| crystal | symmetry | theory | result |
|---|---|---|---|
| Cs4Hg2PbSn | Amm2 | r²SCAN + spin-orbit coupling | valence spin splitting 5 meV; valence spin splitting coefficient α 0.21 eV Å; conduction spin splitting 17 meV; conduction spin splitting coefficient α 0.37 eV Å |
| ZrCl4 (zirconium tetrachloride) | Pca2_1 | r²SCAN + spin-orbit coupling | valence spin splitting 5 meV; valence spin splitting coefficient α 0.06 eV Å; conduction spin splitting 0.00 meV |
| CsGeSbBr6 | P312 | r²SCAN + spin-orbit coupling | valence spin splitting 43 meV; conduction spin splitting 9 meV; conduction spin splitting coefficient α 0.21 eV Å |
| BaInAlTe4 | P4/nbm | r²SCAN + spin-orbit coupling | valence spin splitting 0.00 meV; valence spin splitting coefficient α 0.00 eV Å; conduction spin splitting 0.00 meV; conduction spin splitting coefficient α 0.00 eV Å |
| YScSe3 | Cmcm | r²SCAN + spin-orbit coupling | valence spin splitting 0.00 meV; valence spin splitting coefficient α 0.00 eV Å; conduction spin splitting 0.00 meV; conduction spin splitting coefficient α 0.00 eV Å |
| Th2O(AsO3)(AsO4) | Cm | r²SCAN + spin-orbit coupling | valence spin splitting 41 meV; valence spin splitting coefficient α 0.18 eV Å; conduction spin splitting 0.00 meV; conduction spin splitting coefficient α 0.05 eV Å |
| La3Bi5O12 | I-43m | r²SCAN + spin-orbit coupling | valence spin splitting 14 meV; conduction spin splitting 20 meV |
| SbPS | P1 | r²SCAN + spin-orbit coupling | valence spin splitting 100 meV; conduction spin splitting 120 meV |